Calculated properties

Task: estimate the r2SCAN+rVV10 result for pyridine adsorbed on bare rutile TiO2(110) (coverage 0.87 × 10¹⁴ cm⁻², molecular state).
Answer: shortest N_ads–Ti_surf bond distance 2.27 Å

Q: What does r2SCAN with semicore states give for an O atom (bonded to 1 In, 1 Ga and 2 Zn at 1.87 to 2.18 Å) in a-InGaZnO₄ (cooling rate 3 K/ps) (melt-quench model no. 1, without defects) (remark: such values missed their lab check; a learned potential made the glass)?
A: The ¹⁷O quadrupole coupling C_Q (eQV_zz/h) is -2.44 MHz.